DFT results

* Al/Sc-terminated Al3Sc(111) surface with adsorbed Al(N(CH3)2)2Cl: r²SCAN+rVV10//rev-vdW-DF2 (remark: the same calculation in rev-vdW-DF2 missed its lab check) adsorption energy (negative if bound) -2.24 eV, formation energy (against Al(s), CH4(g), NH3(g), HCl(g) and H2(g)) 0.40 eV
* amorphous Ga-Zn oxide (Ga:Zn = 5:1), O atom (neighbours Ga at 1.85 Å (which has 5 O), Ga at 1.86 Å (5 O), Zn at 1.99 Å (4 O); 2.82 Å from the defect) at an O vacancy (charge +1; the missing O was bonded to 2 Ga and 2 Zn; nearest metals Ga at 1.8 Å, Zn at 2.0 Å, Zn at 2.2 Å, Ga at 2.3 Å and Ga at 3.2 Å): LAK on r²SCAN geometries (remark: not checked against measurements; a learned potential made the glass; this form is never the stable one in HSE06) isotropic ¹⁷O hyperfine coupling -97.0 MHz, principal ¹⁷O hyperfine value (smallest in size) -83.0 MHz, principal ¹⁷O hyperfine value (middle in size) -83.0 MHz, principal ¹⁷O hyperfine value (largest in size) -124 MHz
* orthorhombic Pca2₁ ZrO2, single-domain (101) epitaxial film at +1% in-plane biaxial strain, 1 ∥ long axis, 3 ∥ polarization defined relative to the fluorite phase: r²SCAN+rVV10 (remark: not checked against measurements) piezoelectric constant e33 -1.60 C/m², piezoelectric constant e31 -1.94 C/m², piezoelectric constant e32 -1.83 C/m², piezoelectric constant e15 -0.28 C/m², piezoelectric constant e24 0.76 C/m²
* β-Ga2O3 (C2/m) with Ge on 1.67% of the Ga sites (6.3×10²⁰ cm⁻³), periodic array of neutral dopants, site beside 4 O, at the undoped r2SCAN lattice, site symmetry m, no spin-orbit coupling: TASK on r²SCAN geometries (remark: not checked against measurements; another form is close in energy, and other methods may prefer it) Fermi level above the conduction band edge (undoped host with as many electrons in jellium) 0.776 eV